crystal; symmetry; functional; energy of formation [eV/atom]
Mg2HgZn3Te6; #156; HSE06; -0.69